Simulation summary

## amorphous indium-zinc oxide (1:2 In:Zn), In atom (bonded to 6 O; 3.31 Å from the defect) at interstitial H (charge -1; as a hydroxyl; nearest metals Zn at 2.2 Å, In at 2.5 Å, Zn at 2.5 Å, Zn at 2.6 Å and Zn at 2.7 Å)
r²SCAN results
remark: not checked against measurements; a learned potential made the glass; it may ionize in a larger cell; metals trap two of the electrons, and in HSE06 such forms are almost never as stable as charge +1; includes a lasting rearrangement of the glass; without the cell's charged background, about 0.2 eV higher per unit of positive charge; with the core hole its sign may differ
ΔE_B(In 1s, initial state) with respect to the pristine-film In average: 0.14 eV
defect-induced initial-state shift in the In 1s binding energy of the same atom: -0.06 eV

## a-InGaZnO (In:Ga:Zn = 4:1:1), In atom (bonded to 6 O; 2.76 Å from the defect) at interstitial H (charge -1; as H on metal; nearest metals Ga at 1.6 Å, In at 2.8 Å, In at 3.1 Å, In at 3.3 Å and Ga at 3.3 Å)
r²SCAN results
remark: not checked against measurements; a learned potential made the glass; usually not the lowest form at this charge; without the cell's charged background, about 0.2 eV higher per unit of positive charge; with the core hole its sign may differ
ΔE_B(In 1s, initial state) with respect to the pristine-film In average: -0.09 eV
defect-induced initial-state shift in the In 1s binding energy of the same atom: 0.09 eV

## a-InGaZnO (In:Ga:Zn = 3:1:1), In atom (bonded to 6 O; 3.41 Å from the defect) at an O vacancy holding two H (charge 0; as two H on metals; the missing O was bonded to 3 In and 1 Zn; nearest metals In at 2.1 Å, In at 2.1 Å, Zn at 2.3 Å, In at 2.5 Å and Zn at 2.9 Å)
r²SCAN results
remark: not checked against measurements; a learned potential made the glass; with the core hole its sign may differ
ΔE_B(In 1s, initial state) with respect to the pristine-film In average: -0.20 eV
defect-induced initial-state shift in the In 1s binding energy of the same atom: 0.02 eV

## a-InGaZnO (In:Ga:Zn = 2:1:2), In atom (bonded to 5 O; 2.58 Å from the defect) at an O vacancy (charge +2; the missing O was bonded to 1 In, 1 Ga and 2 Zn; nearest metals Ga at 2.1 Å, Zn at 2.4 Å, In at 2.6 Å, Zn at 2.8 Å and In at 3.1 Å)
r²SCAN results
remark: not checked against measurements; a learned potential made the glass; includes a lasting rearrangement of the glass; without the cell's charged background, about 0.2 eV higher per unit of positive charge; with the core hole its sign may differ
ΔE_B(In 1s, initial state) with respect to the pristine-film In average: -0.30 eV
defect-induced initial-state shift in the In 1s binding energy of the same atom: -0.08 eV

## amorphous In-Ga oxide (In:Ga = 1:5), In atom (neighbours O at 2.11, 2.14, 2.16, 2.24, 2.34 and 2.36 Å; nearest metal Ga at 3.14 Å; 3.28 Å from the defect) at interstitial H (charge +1; as a hydroxyl; nearest metals Ga at 2.3 Å, Ga at 2.5 Å, In at 2.8 Å, Ga at 2.8 Å and In at 3.3 Å)
r²SCAN results
remark: not checked against measurements; a learned potential made the glass; includes a lasting rearrangement of the glass; without the cell's charged background, about 0.2 eV higher per unit of positive charge; with the core hole its sign may differ
ΔE_B(In 1s, initial state) with respect to the pristine-film In average: 0.23 eV
defect-induced initial-state shift in the In 1s binding energy of the same atom: 0.33 eV

## amorphous indium-gallium oxide (3:1 In:Ga), In atom (bonded to 5 O; 2.85 Å from the defect) at interstitial H (charge -1; as a hydroxyl; nearest metals In at 2.5 Å, Ga at 2.7 Å, In at 2.8 Å, In at 2.8 Å and In at 3.1 Å)
r²SCAN results
remark: not checked against measurements; a learned potential made the glass; metals trap two of the electrons, and in HSE06 such forms are almost never as stable as charge +1; without the cell's charged background, about 0.2 eV higher per unit of positive charge; with the core hole its sign may differ
ΔE_B(In 1s, initial state) with respect to the pristine-film In average: -0.12 eV
defect-induced initial-state shift in the In 1s binding energy of the same atom: 0.07 eV

## amorphous indium-zinc oxide (2:1 In:Zn), In atom (bonded to 6 O; to 4 O without the defect; 3.94 Å from the defect) at an O vacancy holding one H (charge +1; as H on metal; the missing O was bonded to 3 In; nearest metals In at 2.0 Å, In at 2.3 Å, In at 3.4 Å, In at 3.6 Å and In at 3.8 Å)
r²SCAN results
remark: not checked against measurements; a learned potential made the glass; without the cell's charged background, about 0.2 eV higher per unit of positive charge; with the core hole its sign may differ
ΔE_B(In 1s, initial state) with respect to the pristine-film In average: -0.13 eV
defect-induced initial-state shift in the In 1s binding energy of the same atom: -0.29 eV

## amorphous indium-zinc oxide (5:1 In:Zn), In atom (bonded to 6 O; 3.72 Å from the defect) at interstitial H (charge -1; as H on metal; nearest metals In at 1.7 Å, In at 1.8 Å, In at 2.7 Å, Zn at 3.4 Å and Zn at 3.6 Å)
r²SCAN results
remark: not checked against measurements; a learned potential made the glass; usually not the lowest form at this charge; without the cell's charged background, about 0.2 eV higher per unit of positive charge; with the core hole its sign may differ
ΔE_B(In 1s, initial state) with respect to the pristine-film In average: -0.27 eV
defect-induced initial-state shift in the In 1s binding energy of the same atom: -0.22 eV

## amorphous In-Ga oxide (In:Ga = 1:1), In atom (bonded to 6 O; to 5 O without the defect; 2.67 Å from the defect) at an O vacancy holding two H (charge +2; as one H on metal and a hydroxyl; the missing O was bonded to 2 In and 2 Ga; nearest metals Ga at 2.0 Å, In at 2.3 Å, Ga at 2.3 Å, In at 3.0 Å and In at 3.3 Å)
r²SCAN results
remark: not checked against measurements; a learned potential made the glass; without the cell's charged background, about 0.2 eV higher per unit of positive charge; with the core hole its sign may differ
ΔE_B(In 1s, initial state) with respect to the pristine-film In average: -0.11 eV
defect-induced initial-state shift in the In 1s binding energy of the same atom: -0.01 eV

## amorphous InGaZnO4 generated with a cooling rate of 3 K/ps, In atom (bonded to 6 O; 3.10 Å from the defect) at interstitial H (charge -1; as H on metal; nearest metals In at 1.8 Å, Zn at 2.5 Å, Ga at 2.9 Å, In at 3.1 Å and Ga at 3.1 Å)
r²SCAN results
remark: not checked against measurements; a learned potential made the glass; usually not the lowest form at this charge; includes a lasting rearrangement of the glass; without the cell's charged background, about 0.2 eV higher per unit of positive charge; with the core hole its sign may differ
ΔE_B(In 1s, initial state) with respect to the pristine-film In average: -0.04 eV
defect-induced initial-state shift in the In 1s binding energy of the same atom: -0.16 eV

## a-InGaZnO (In:Ga:Zn = 1:3:2), In atom (bonded to 5 O; to 6 O without the defect; 3.11 Å from the defect) at interstitial H (charge +1; as a hydroxyl; nearest metals Ga at 2.4 Å, Ga at 2.5 Å, Ga at 2.5 Å, Zn at 2.6 Å and In at 3.1 Å)
r²SCAN results
remark: not checked against measurements; a learned potential made the glass; without the cell's charged background, about 0.2 eV higher per unit of positive charge; with the core hole its sign may differ
ΔE_B(In 1s, initial state) with respect to the pristine-film In average: 0.45 eV
defect-induced initial-state shift in the In 1s binding energy of the same atom: 0.41 eV

## a-InGaZnO (In:Ga:Zn = 1:1:2), In atom (bonded to 6 O; 3.71 Å from the defect) at interstitial H (charge -1; as a hydroxyl; nearest metals Zn at 2.2 Å, In at 2.4 Å, Zn at 2.4 Å, Zn at 2.7 Å and Zn at 3.0 Å)
r²SCAN results
remark: not checked against measurements; a learned potential made the glass; it may ionize in a larger cell; metals trap two of the electrons, and in HSE06 such forms are almost never as stable as charge +1; without the cell's charged background, about 0.2 eV higher per unit of positive charge; with the core hole its sign may differ
ΔE_B(In 1s, initial state) with respect to the pristine-film In average: -0.56 eV
defect-induced initial-state shift in the In 1s binding energy of the same atom: -0.14 eV

## amorphous In-Zn oxide (In:Zn = 1:3), In atom (bonded to 5 O; 3.29 Å from the defect) at an O vacancy with one H 2.4 Å away (charge -1; as H on metal; the missing O was bonded to 1 In and 3 Zn; the metals nearest to the vacant site are In at 1.7 Å, Zn at 1.8 Å, Zn at 2.0 Å, Zn at 2.3 Å and In at 3.3 Å)
r²SCAN results
remark: not checked against measurements; a learned potential made the glass; it may ionize in a larger cell; metals trap two of the electrons, and in HSE06 such forms are almost never as stable as charge +1; without the cell's charged background, about 0.2 eV higher per unit of positive charge; with the core hole its sign may differ
ΔE_B(In 1s, initial state) with respect to the pristine-film In average: 0.28 eV
defect-induced initial-state shift in the In 1s binding energy of the same atom: 0.14 eV

## amorphous In-Ga oxide (In:Ga = 2:1), In atom (bonded to 5 O; 3.84 Å from the defect) at interstitial H (charge -1; as a hydroxyl; nearest metals Ga at 2.6 Å, In at 2.7 Å, In at 2.7 Å, In at 2.8 Å and Ga at 3.0 Å)
r²SCAN results
remark: not checked against measurements; a learned potential made the glass; it may ionize in a larger cell; metals trap two of the electrons, and in HSE06 such forms are almost never as stable as charge +1; without the cell's charged background, about 0.2 eV higher per unit of positive charge; with the core hole its sign may differ
ΔE_B(In 1s, initial state) with respect to the pristine-film In average: 0.39 eV
defect-induced initial-state shift in the In 1s binding energy of the same atom: -0.12 eV